DFT results

| Compound | Space group | Functional | Elastic shear modulus [GPa] | Tensile modulus [GPa] |
|---|---|---|---|---|
| Y2MgHf6O16 | #148 | r²SCAN | 100 | 257 |
| Tb2Ni6ZnAl8Si | Cmmm | r²SCAN | 84 | 207 |
| AuCu3-type YSn3 | - | r²SCAN | 14 | 40 |
| TiV2O7 | #15 | r²SCAN+U | 83 | 211 |
| Ni3Be2Si2 | R-3m | r²SCAN | 106 | 267 |
| CuMg3O4 | #140 | r²SCAN+U | 114 | 279 |
| Tl3Ni4InO14 | #166 | r²SCAN+U | 104 | 269 |
| RbAu | #225 | r²SCAN+rVV10 | 5 | 14 |
| Zn2BeSe3 | Cmc21 | r²SCAN+rVV10 | 36 | 93 |
| NaMgMn2GeAs | P4mm | r²SCAN | 34 | 84 |
| Sc2Al5Si | P4/mmm | r²SCAN+rVV10 | 61 | 150 |
| TaPtGa | #216 | r²SCAN | 79 | 208 |
| YTaRu4SnGe | #123 | r²SCAN | 104 | 266 |
| PtSnO4 | #31 | r²SCAN | 99 | 258 |
| Sc5GeTe5 | #12 | r²SCAN+rVV10 | 40 | 99 |
| Nb9AuIn | #160 | GGA-PBEsol | 50 | 137 |
| YCuO2 | #58 | r²SCAN+U | 55 | 142 |
| ScGa2RhO6 | #164 | r²SCAN | 98 | 256 |
| NbRhGe | P-62m | r²SCAN+rVV10 | 88 | 232 |
| Tm11S15 | C2/m | r²SCAN | 43 | 105 |
| Zn2GeON2 | #119 | r²SCAN | 78 | 204 |
| Zn2FeF6 | C2/m | r²SCAN+U | 21 | 57 |
| InGa2N3 | #33 | r²SCAN+rVV10 | 89 | 230 |
| MgZr3N4 | P63/mmc | GGA-PBEsol | 152 | 372 |